First-principles data

r²SCAN run on BiPO4 (I41/amd) finished: hole self-trapping energy = 0.74 eV, depth of the self-trapped hole's level = 2.17 eV
r²SCAN run on Li2CaO2 (P-3m1) finished: hole self-trapping energy = 0.40 eV, depth of the self-trapped hole's level = 1.37 eV
r²SCAN run on CsReO4 (I41/a, #88) finished: hole self-trapping energy = 0.85 eV, depth of the self-trapped hole's level = 2.46 eV
r²SCAN run on BaI2 (Fm-3m) finished: hole self-trapping energy = 0.43 eV, depth of the self-trapped hole's level = 1.88 eV
r²SCAN run on Cs2HfCl6 (Fm-3m, #225) finished: hole self-trapping energy = 0.99 eV, depth of the self-trapped hole's level = 2.82 eV
r²SCAN run on K2H2TeO5 (P-1) finished: hole self-trapping energy = 1.29 eV, depth of the self-trapped hole's level = 3.03 eV
r²SCAN run on LiTlO2 (I41/amd, #141) (remark: no self-trapped carrier was found) finished: hole self-trapping energy = 0.00 eV
r2SCAN+rVV10 run on NaSnBr3 (R-3, #148) finished: hole self-trapping energy = 0.73 eV, depth of the self-trapped hole's level = 1.77 eV
r²SCAN run on Cs2KAlO3 (C2/m, #12) finished: hole self-trapping energy = 0.73 eV, depth of the self-trapped hole's level = 1.82 eV
r²SCAN run on calcite-type AlBO3 (R-3c, #167) finished: hole self-trapping energy = 0.62 eV, depth of the self-trapped hole's level = 1.92 eV
r²SCAN run on RbHS (Pnma, #62) finished: hole self-trapping energy = 0.78 eV, depth of the self-trapped hole's level = 2.48 eV
r²SCAN run on sillimanite (Al2SiO5) (Pnma, #62) finished: hole self-trapping energy = 1.07 eV, depth of the self-trapped hole's level = 2.77 eV
r²SCAN run on Sr3Ca5Hf4O16 (C2) finished: hole self-trapping energy = 0.62 eV, depth of the self-trapped hole's level = 1.87 eV
r²SCAN run on YBO3 (R-3c, #167) finished: hole self-trapping energy = 0.78 eV, depth of the self-trapped hole's level = 2.04 eV
r2SCAN+rVV10 run on LaO(OH) (Pnma, #62) finished: hole self-trapping energy = 0.56 eV, depth of the self-trapped hole's level = 1.93 eV
r2SCAN+rVV10 run on Ba(OH)Br (Pnma, #62) finished: hole self-trapping energy = 0.89 eV, depth of the self-trapped hole's level = 2.65 eV